formula  symmetry  case  functional  remark  electron affinity [eV]  expt.
Pb4SnSSe4  I4/m  (100) surface, 4.8 Å film  LDA  -  4.2  -
(100) BeCN2 surface  I-4m2  t_film = 14.8 Å  r2SCAN+rVV10  -  2.1  -
ordered Zr0.5Ti0.5I2  -  neutral titanium-on-zirconium antisite (TiZr) in a sheet, periodic cell with 36 atoms  r2SCAN  -  4.0  -
(100) BiMgRb surface  P4/nmm  t_film = 4.9 Å  LDA  -  2.4  -
(100) Al2InAs3 surface  Pmn2_1  t_film = 6.2 Å  r2SCAN+D3(BJ)-ATM  -  4.7  -
(11-20) ordered Mg0.25Hg0.75Te surface  R3m  t_film = 11.5 Å  PBEsol  -  4.3  -
(11-20) Pb3MgS2Se2 surface  R3m  t_film = 10.3 Å  HSE06  -  3.7  -
(100) ZnAcAsO surface  P4/nmm  t_film = 6.2 Å  HSE06  -  2.6  -
ferropseudobrookite (Ti2FeO5)  -  (001) face, t_film = 5.0 Å  HSE06  -  2.4  -
(100) MgLiBN2 surface  I-4m2  t_film = 11.3 Å  HSE06  -  1.9  -
CrCu2S4  P-42m  two-dimensional crystal, 3 monolayers  HISS  -  4.8  -
Ga3AlN4  R3m  (11-20) surface, 4.7 Å film  PBEsol  -  4.2  -
SiGe  Pnnm  (100) surface, 11.1 Å film, hydrogen-capped  r2SCAN  -  3.6  -
PbF3  -  slab model of the (001) surface, thickness of about 9 Å, with substitution of the outermost F by Cl  MVS  -  5.2  -
(110) In2Cs2As2O surface  C2/m  t_film = 12.1 Å  HSE06  -  2.0  -
(11-20) HgLiKF6 surface  P312  t_film = 5.4 Å  r2SCAN  -  7.4  -
(110) Zn2OS surface  I-42d  t_film = 7.0 Å  r2SCAN+rVV10  -  4.0  -
(10-11) CaO surface  P6_3/mmc  t_film = 8.3 Å  HISS  -  2.4  CaO (Fm-3m): electron affinity 0.8 eV (approximate)
(10-10) K2RbI3 surface  P-3m1  t_film = 13.1 Å  HSE06  -  1.9  -
PbMnBr4  P2/m  sheet, 3 layers  r2SCAN+D3(BJ)  -  3.6  -
(100) AgRaSF surface  P4/nmm  t_film = 6.4 Å  r2SCAN  -  1.9  -
(100) NbTlOF4 surface  C2  t_film = 13.9 Å  HISS  -  3.9  -
SiSTe  P2_1/c  two-dimensional crystal, 2 monolayers  HSE06+D3  -  3.3  -
(001) TiRbSe2 surface  C2/c  t_film = 8.3 Å  PBEsol  -  3.7  -
(11-20) BiKSeTe surface  R3m  t_film = 6.6 Å  LDA  -  3.7  -
LaYO3  P6/mmm  (10-11) surface, 8.1 Å film  PBEsol  -  1.5  -
(11-20) CuGePSe surface  R3m  t_film = 13.4 Å  HSE06  doubtful  4.7  -
NaLaSe2  R-3m  (11-20) surface, 13.0 Å film  HSE06  -  2.4  -
α-Sn  Fd-3m  (311) surface, 7.9 Å film, hydrogen-capped  LDA  -  4.0  -
(11-20) layered hexagonal MoMgN2 surface  -  t_film = 5.8 Å  HSE06  -  3.1  -
ScSb5Se3Te6  Cm  two-dimensional crystal, 1L nanosheet  r2SCAN+D3(BJ)  doubtful  4.3  -
ordered WSe1.5Te0.5  Pm  two-dimensional crystal, 1L nanosheet  rev-vdW-DF2  doubtful  5.2  -